Computed values

CCHCHCHCHC* + O* → CCHCHCCHC* + OH* on Ru(0001) / optB88-vdW//rev-vdW-DF2 (remark: not checked against measurements) / reaction energy for separately adsorbed reactants and products: 0.52 eV